At the r2SCAN level, an N vacancy in a stack of monoclinic HfO2(010) between TiN(001) electrodes with 3.7 more O per nm² (N = 9.4×10¹³ cm⁻², inside the electrode at 4.2 Å from interface 1, first shell of 6 Ti) (remark: one site in one model; includes a wider rearrangement of the stack; not checked against measurements) shows a formation energy with E$_{F}$ at the electrode Fermi level, relative to N$_{2}$ molecules of 2.71 eV.

According to r2SCAN, an O vacancy in a stack of amorphous Al2O3 between Mo(110) electrodes (7.4 Å from the electrode's outer plane at interface 1, in the amorphous Al2O3, at a site bonded to 3 Al, 8.9×10¹³ per cm²) (remark: one site in one model; includes a wider rearrangement of the stack; a lone defect's would differ; not checked against measurements) has a formation energy with E$_{F}$ at the electrode Fermi level, relative to O$_{2}$ molecules of 6.24 eV, an O scavenging energy with the electrode interior taking up this site's O interstitially (negative = energy gain) of 5.49 eV and an energy to move O from this site to the nearer interface (negative if favorable) of 1.73 eV.

At the PBEsol level, interstitial H in a heterostructure of amorphous ZrO$_{2}$ between TiN(001) electrodes (1.8 Å from the outermost atomic plane of the electrode at interface 1, 8.6×10¹³ cm⁻²) (remark: one site in one model; not checked against measurements) shows a formation energy with E$_{F}$ at the electrode Fermi level, relative to H$_{2}$ molecules of -0.99 eV.

According to LAK, a Ti vacancy in a stack of orthorhombic Hf0.5Zr0.5O2 between TiN(111) electrodes with 5.6 more O per nm² (in the interfacial atomic layer of the electrode at interface 1, 3 N and 3 O nearest neighbours, areal density 6.3×10¹³ cm⁻²) (remark: one site in one model; not checked against measurements) has a formation energy at the electrode's Fermi level (against hcp Ti) of 0.62 eV.